Computed values

pristine NiAl(110), F atom (bonded to Al of the surface) of adsorbed atomic F, coverage 1.08 per nm² | r2SCAN ΔSCF on r2SCAN+rVV10 geometries (remark: not checked against measurements) | F 1s core-electron binding energy shift (ΔCEBE) relative to F bound to H in an isolated HF molecule once the adsorbate-free substrate's work function is added -6.27 eV | F 1s initial-state shift vs. H-bound F in HF(g), adsorbate-free surface work function added -1.62 eV | screening term in ΔEB(F 1s) relative to H-bound F in HF(g), with the adsorbate-free work function φ added to the Fermi-referenced EB -4.65 eV
clean (110) surface of molybdenum, reaction SiH3(NiPr2) → SiH2(NiPr2)* + H* (SiH3(NiPr2) = (diisopropylamino)silane), 1.12 nm² cell | optB88-vdW//r2SCAN+rVV10 (remark: not checked against measurements) | reaction energy to the adsorbed products, relative to the separated reactants -3.20 eV
gaseous CBrI3, name: bromotriiodomethane | ωB97X-D3(BJ) | Hirshfeld charge on C -0.11 e | Hirshfeld charge on Br 0.00 e | q_Hirshfeld per I atom 0.04 e
gas-phase reaction Y(NHtBu)3 → Y(NHtBu)2 + NHtBu | a collision-limit estimate on r2SCAN-D4//PBE0-D3(BJ) (remark: not checked against measurements) | upper-limit estimate of log10(k∞ / s⁻¹) at T = 200 °C -18.7 | upper-limit estimate of log10(k∞ / s⁻¹) at T = 300 °C -11.7 | upper-limit estimate of log10(k∞ / s⁻¹) at T = 400 °C -6.8
adsorbed GaCl3 on the clean (001) surface of C54-TiSi2, coverage 0.64 per nm², reacted: split into Ga (on Si) and 3 × Cl (on Ti), 3 Ga-Cl bonds opened | r2SCAN+rVV10 (remark: not checked against measurements; the thin slab distorts; counts from the monomer, though the vapour can be largely dimers; the surface is metastable, as it has a lower form; other products may be lower) | E_ads for reactive adsorption from the gas phase (negative if exothermic) -4.20 eV
a-InGaZnO (In:Ga:Zn = 4:1:1), In atom (bonded to 5 O; to 6 O without the defect; 2.61 Å from the defect) at interstitial H (charge +1; as a hydroxyl; nearest metals Zn at 2.3 Å, In at 2.6 Å, Ga at 2.7 Å, In at 2.7 Å and In at 2.9 Å) | HSE06 on r2SCAN geometries (remark: such values missed their lab check, which had only other elements; a learned potential made the glass; includes a lasting rearrangement of the glass) | quadrupole coupling constant C_Q of ¹¹⁵In 213 MHz
bare W(110), reaction [C4H7O]* + HfI4 → I* + [C4H7O]HfI3* at a full inhibitor layer of butanal (bound by butanal → C4H7O* + ½ H2; 4.0 per nm²), 1.48 nm² cell | r2SCAN+rVV10 (remark: not checked against measurements; the top may be a constrained point on the way into the layer) | TS energy relative to separated reactants -0.07 eV
one Sb atom on free-standing monolayer h-BN with a single N vacancy | HSE06+rVV10 on r2SCAN+rVV10 geometries (remark: not checked against measurements) | through-sheet diffusion barrier from above, starting at the landing site 6.44 eV | energy barrier for penetration through the sheet from below, measured from the landing site 6.45 eV
polar orthorhombic (Pca21) Hf0.5Zr0.5O2 with Mg on 3.12% of the cation sites and compensating vacancies on 1.56% of the O sites, (111) film at +3% biaxial strain, one quasi-random Zr16Hf15MgO63 cell, uniform polarization reversal with oxygen crossing the cation planes, through Pbcm | DFT-LDA (remark: the same calculation in r2SCAN+rVV10 missed its lab check; real films switch at far lower fields) | intrinsic coercive field from the maximum slope of the switching path, forward 18.2 MV/cm | homogeneous-switching coercive field from the path's steepest slope, backward 18.0 MV/cm
gas-phase reaction Al(NMe2)2(OiPr) → Al(NMe2)2 + OiPr | CCSD(T)//PBE0-D3(BJ) (remark: not checked against measurements) | bond dissociation enthalpy at 298 K 492.6 kJ mol⁻¹
gas-phase dissociative electron attachment e⁻ + SbMe3 → SbMe2⁻ + CH3 | B2GP-PLYP-D3(BJ)//ωB97X-D3(BJ) (remark: not checked against measurements) | thermochemical threshold at 0 K 1.64 eV
gas-phase reaction PH2(NHtBu) → PH2(NH2) + Me2C=CH2 | PBE0-D3(BJ) (remark: not checked against measurements) | one-step enthalpic barrier at 298 K 280.1 kJ mol⁻¹ | one-step entropy change on activation at 298 K and 1 bar 15 J/(mol K)
hexagonal La2O3 in P-3m1, #164, substitutional Si impurity at the La site (SiLa), charge +1, atom: O with 5 La at 2.38 to 2.86 Å, 3.6 Å from the defect | PBEsol ΔSCF on r2SCAN geometries (remark: such values missed their lab check) | O 1s core-level shift relative to the same site in the perfect crystal -0.18 eV | O 1s XPS chemical shift vs. the mean of all oxygen sites in the defect-free crystal -0.43 eV
reaction of HCl with Ga(OH)2(NH2)(H2O) in water to give NH3 and GaCl(OH)2(H2O), undissociated molecules at 1 mol/L in pure water, no explicit solvent | r2SCAN-D4/SMD//B3LYP-D4 (remark: checked against only a few measurements) | free energy of reaction ΔGr (T = 25 °C) -23.7 kJ mol⁻¹
LiPdAl2 in Fm-3m, r2SCAN structure | DFT (PBEsol) | ρ₀λ figure of merit in the constant-mean-free-path approximation 10.7 ×10⁻¹⁶ Ω m²
shorted metal-ferroelectric-metal structure of Pca2_1 Hf0.5Zr0.5O2(001) with W(110) as top and bottom electrodes, 8 cation planes thick, ordered alloy, bcc W strained to fit the film, abrupt single-domain model, polarization counted from cubic fluorite, with 1/2 H added for each outermost cation at its top interface, polarized away from the top interface | r2SCAN+rVV10 (remark: not checked against measurements; includes any change in the interface's reconstruction) | energy change from the stoichiometric interface (relative to H2 at 0 K, uncorrected) -0.46 eV per H added